Calculated properties

Calculations on half-Heusler LiMgBi [F-43m] with r2SCAN+rVV10 yield a rigidity modulus of 26 GPa and a Young's modulus (Y) of 62 GPa. With r2SCAN+rVV10, we obtain for In2TeSe [P-6m2] a formation energy per atom of -0.53 eV per atom. With PBEsol, we obtain for K2Cd2OTe2 [I4/mmm] a magnetic moment of 0.00 Bohr magnetons per atom. With HSE06, we obtain for InZn3AsTe3 [Pmm2] a computed direct gap E_g^dir of 1.68 eV. Calculations on BeV12Nb4SiB8 [P4/mcc] with r²SCAN yield a formation energy per atom of -0.66 eV per atom. With r2SCAN+rVV10, we obtain for MnZrP2S [P2_1/m] an atomic volume of 16.1 Å³/atom. With r2SCAN+rVV10, we obtain for Au5MoP4 [P-1] a crystallographic density D_x of 11.51 g/cc, a decomposition energy (negative if stable) of 233 meV per atom, an E_coh per atom of 3.91 eV per atom and a density of states at the Fermi level of 0.33 per eV per atom. With r²SCAN, we obtain for Cu2O3 [C2/m] a formation energy per atom of -0.55 eV per atom. Calculations on InBi2Te3 [R-3m] with r2SCAN+rVV10 yield an atomic volume of 36.1 Å³/atom. With r²SCAN, we obtain for Cr2Co4P3 [Pnma] a formation energy per atom of -0.52 eV per atom. Calculations on AlNiMn [Imma] with r²SCAN yield a magnetic moment of 0.00 Bohr magnetons per atom. Calculations on NiCd2Mg2Ca2O7 [R-3m] with r²SCAN yield a spin-spiral stabilization energy relative to the most stable collinear configuration of 1.0 meV per magnetic atom, a twist rate of the spin spiral of 288 ° per nm, a spin-spiral period of 13 angstrom and an angular deviation δθ from collinearity for the nearest twisted spin pair in the magnetic spiral of 88 degrees.